Calculated properties

When a surface F atom (bonded to 2 Hf; 0.3 Å below the adsorbate-free surface's top heavy atom; one of 2 alike) beside intact adsorbed MgCp2 on fluorinated (-111) facet of m-HfO2 (θ_F = 18.3 nm⁻²) (at a coverage of 0.76/nm²) is calculated with HSE06 ΔSCF on r²SCAN+rVV10 geometries (remark: its lab check passed, but had no case like this; the surface is metastable, as it has a lower form; partly dissociated, with a bond stretched by over 18%; a bond of the surface opens), the core-level F 1s binding energy (from the vacuum level of the adsorbate-free surface, calibrated to one measured line) is 692.10 eV.